DFT results

We ran r2SCAN on an In atom (neighbours O at 2.13, 2.15, 2.18, 2.36 and 2.41 Å; H at 1.84 Å; nearest metal In at 3.00 Å; 1.84 Å from the defect) at an O vacancy holding one H (charge -1; as H on metal; the missing O was bonded to 3 In; nearest metals In at 1.8 Å, In at 2.2 Å, In at 2.2 Å, In at 2.9 Å and In at 3.6 Å) in In-Ga-Zn oxide (amorphous, 10:1:1 metal atomic ratio) (remark: such values missed their lab check, which had only other elements; a learned potential made the glass; it may ionize in a larger cell; metals trap two of the electrons, and in HSE06 such forms are almost never as stable as charge +1) and found that its ¹¹⁵In NMR quadrupolar coupling parameter C_Q is 152 MHz and its electric field gradient asymmetry parameter is 0.26.

When an In atom (bonded to 5 O and 1 H; to 6 O without the defect; 2.13 Å from the defect) at an O vacancy holding one H (charge +1; as H on metal; the missing O was bonded to 4 In; nearest metals In at 2.0 Å, In at 2.3 Å, In at 2.4 Å, In at 2.8 Å and In at 4.0 Å) in In2O3 (amorphous) is calculated with r2SCAN (remark: such values missed their lab check, which had only other elements; a learned potential made the glass), the ¹¹⁵In NMR quadrupolar coupling parameter C_Q is -232 MHz and the electric field gradient asymmetry parameter is 0.75.

When an In atom (bonded to 6 O; 3.71 Å from the defect) at interstitial H (charge -1; as H on metal; nearest metals In at 1.7 Å, Ga at 2.6 Å, In at 2.8 Å, In at 3.0 Å and In at 3.4 Å) in indium gallium oxide (amorphous, 2 In per 1 Ga) is calculated with r2SCAN (remark: such values missed their lab check, which had only other elements; a learned potential made the glass; usually not the lowest form at this charge; includes a lasting rearrangement of the glass), the ¹¹⁵In NMR quadrupolar coupling parameter C_Q is -163 MHz and the electric field gradient asymmetry parameter is 0.61.

When an In atom (bonded to 5 O at 2.04 to 2.36 Å) in In-Ga-Zn oxide (amorphous, 5:1:3 metal atomic ratio) (defect-free, melt-quenched sample 6) is calculated with HSE06 on r2SCAN geometries (remark: such values missed their lab check, which had only other elements; a learned potential made the glass), the ¹¹⁵In NMR quadrupolar coupling parameter C_Q is -186 MHz.

When an In atom (bonded to 5 O; to 6 O without the defect; 2.51 Å from the defect) at an O vacancy (charge +2; the missing O was bonded to 3 In and 2 Zn; nearest metals In at 2.3 Å, Zn at 2.5 Å, In at 2.5 Å, Zn at 2.5 Å and In at 2.6 Å) in In-Ga-Zn oxide (amorphous, 4:1:1 metal atomic ratio) is calculated with HSE06 on r2SCAN geometries (remark: such values missed their lab check, which had only other elements; a learned potential made the glass; includes a lasting rearrangement of the glass), the ¹¹⁵In NMR quadrupolar coupling parameter C_Q is 194 MHz.

We ran HSE06 on r2SCAN geometries on an In atom (bonded to 6 O at 2.14 to 2.36 Å) in indium gallium oxide (amorphous, 1 In per 2 Ga) (defect-free, melt-quenched sample 4) (remark: such values missed their lab check, which had only other elements; a learned potential made the glass; the sign means little, as η is near 1) and found that its ¹¹⁵In NMR quadrupolar coupling parameter C_Q is 102 MHz.

When an In atom (bonded to 6 O; 3.65 Å from the defect) at an O vacancy holding two H (charge 0; as two H on metals; the missing O was bonded to 3 In; nearest metals In at 1.8 Å, In at 2.3 Å, In at 2.4 Å, In at 3.1 Å and In at 3.3 Å) in indium zinc oxide (amorphous, 5 In per 1 Zn) is calculated with LAK on r2SCAN geometries (remark: such values missed their lab check, which had only other elements; a learned potential made the glass), the ¹¹⁵In NMR quadrupolar coupling parameter C_Q is 196 MHz.

We ran HSE06 on r2SCAN geometries on an In atom (bonded to 6 O at 2.12 to 2.59 Å) in In-Ga-Zn oxide (amorphous, 2:1:3 metal atomic ratio) (defect-free, melt-quenched sample 5) (remark: such values missed their lab check, which had only other elements; a learned potential made the glass; the sign means little, as η is near 1) and found that its ¹¹⁵In NMR quadrupolar coupling parameter C_Q is -193 MHz.

We ran r2SCAN on an In atom (bonded to 5 O; to 6 O without the defect; 2.75 Å from the defect) at an O vacancy holding two H (charge +2; as one H on metal and a hydroxyl; the missing O was bonded to 2 In and 2 Zn; nearest metals In at 2.1 Å, Zn at 2.1 Å, Zn at 2.4 Å, In at 2.8 Å and Zn at 3.0 Å) in indium zinc oxide (amorphous, 1 In per 2 Zn) (remark: such values missed their lab check, which had only other elements; a learned potential made the glass; the sign means little, as η is near 1) and found that its ¹¹⁵In NMR quadrupolar coupling parameter C_Q is -184 MHz and its electric field gradient asymmetry parameter is 0.92.

We ran HSE06 on r2SCAN geometries on an In atom (bonded to 6 O; 2.72 Å from the defect) at an O vacancy with one H 3.4 Å away (charge -1; as H on metal; the missing O was bonded to 1 In, 1 Ga and 2 Zn; the metals nearest to the vacant site are In at 1.4 Å, In at 2.1 Å, In at 2.1 Å, Zn at 3.0 Å and Ga at 3.4 Å) in In-Ga-Zn oxide (amorphous, 4:2:3 metal atomic ratio) (remark: such values missed their lab check, which had only other elements; a learned potential made the glass; metals trap two of the electrons, and in HSE06 such forms are almost never as stable as charge +1; the sign means little, as η is near 1) and found that its ¹¹⁵In NMR quadrupolar coupling parameter C_Q is -148 MHz.

We ran r2SCAN on an In atom (bonded to 6 O at 2.09 to 2.36 Å) in indium zinc oxide (amorphous, 2 In per 1 Zn) (defect-free, melt-quenched sample 5) (remark: such values missed their lab check, which had only other elements; a learned potential made the glass) and found that its ¹¹⁵In NMR quadrupolar coupling parameter C_Q is 201 MHz and its electric field gradient asymmetry parameter is 0.82.

We ran HSE06 on r2SCAN geometries on an In atom (bonded to 5 O at 2.03 to 2.32 Å) (the lower in coupling of 2 such) in indium gallium oxide (amorphous, 1 In per 1 Ga) (defect-free, melt-quenched sample 7) (remark: such values missed their lab check, which had only other elements; a learned potential made the glass) and found that its ¹¹⁵In NMR quadrupolar coupling parameter C_Q is -137 MHz.